BaCu₂Si in R3̄m, rhombohedral, Li at the Cu position (Li_Cu), 1-in-16 replacement by r²SCAN -> lattice parameter along the a axis 4.183 Å, cell length c 16.89 Å, average distance from the dopant site to its 6 nearest neighbors 2.497 Å, per-atom volume change ΔV/V0 0.482 %
Y₃Rh₂AgIn₃ in P31m, trigonal by r²SCAN -> lattice parameter along the a axis 7.670 Å, cell length c 3.841 Å
In₂Al₂NAs₃ in Amm2, orthorhombic, Cd at the In position (Cd_In) (next to 2 As and 2 N), x_Cd = 25% by r²SCAN -> lattice parameter along the a axis 4.004 Å, b lattice parameter 7.566 Å, cell length c 11.47 Å, average distance from the dopant site to its 4 nearest neighbors 2.584 Å, per-atom volume change ΔV/V0 -0.209 %
CaSc₂Pt₃ in P4/mmm, tetragonal, Ni at the Pt position (Ni_Pt) (14-fold site), 1-in-12 replacement by r²SCAN -> lattice parameter along the a axis 3.291 Å, cell length c 10.33 Å, average distance from the dopant site to its 14 nearest neighbors 3.004 Å, per-atom volume change ΔV/V0 -0.692 %
Y₂Pd₄GaSn₃ in C222, orthorhombic, Pt at the Pd position (Pt_Pd) (site 2 of 3), 1-in-12 replacement by r²SCAN -> lattice parameter along the a axis 6.160 Å, b lattice parameter 6.204 Å, cell length c 10.87 Å, average distance from the dopant site to its 4 nearest neighbors 2.650 Å, per-atom volume change ΔV/V0 0.034 %
SrLaAs₂O₈ in I4̄, tetragonal, Sn at the As position (Sn_As) (site 1 of 2), 1-in-4 replacement by r²SCAN -> lattice parameter along the a axis 5.303 Å, cell length c 11.93 Å, average distance from the dopant site to its 4 nearest neighbors 1.957 Å, per-atom volume change ΔV/V0 2.790 %
delta-Pd2Al3 in P-3m1 by r²SCAN -> lattice parameter along the a axis 4.211 Å, cell length c 5.176 Å; vs experimental value: a = 4.216, c = 5.166 Å (hexagonal, X-ray diffraction)
Ti₄SnBiN₂ in P6̄m2, hexagonal by r²SCAN -> lattice parameter along the a axis 3.239 Å, cell length c 13.19 Å